First-principles data

* LaOS2Sc [P21/m, #11]: r²SCAN+rVV10 calculated energy gap 2.08 eV
* CCaO3 [R32, #155]: HSE06 hybrid DFT calculated energy gap 6.97 eV
* F4Li3O2P [Ama2, #40]: HSE06 hybrid DFT calculated energy gap 8.33 eV
* CIPa [Pmmn, #59]: HSE06 hybrid DFT calculated energy gap 2.11 eV
* HfO6TeTl2 [Fm-3m, #225]: r²SCANh calculated energy gap 2.02 eV
* O8PbZr3 [P1, #1]: HSE06 hybrid DFT calculated energy gap 3.44 eV
* Bi2O2S [Cmce, #64]: r²SCAN+D4 calculated energy gap 1.23 eV
* Zr2IBr3 [P21/m]: r²SCAN+rVV10 calculated energy gap 0.40 eV
* FeN2Sr2 [I4/mmm, #139]: r2SCAN meta-GGA calculated energy gap 0.00 eV
* I2Te3 [C2/m, #12]: HSE06 hybrid DFT calculated energy gap 0.00 eV
* NaCaLaSb2 [P3m1]: HSE06 hybrid DFT calculated energy gap 1.34 eV
* CrHMnO4 [Pm, #6]: r²SCAN+U calculated energy gap 1.14 eV
* NiO [Fm-3m]: r2SCAN meta-GGA calculated energy gap 2.37 eV; vs expt.: band gap = 3.7 eV (rock salt)
* elpasolite Cs2F6KLu: HSE06 hybrid DFT calculated energy gap 8.37 eV
* AgCsF7Ti [Cmcm, #63]: r²SCAN+U calculated energy gap 0.29 eV
* AgErSe2 [P212121, #19]: HSE06 hybrid DFT (remark: 4f levels left out) calculated energy gap 2.01 eV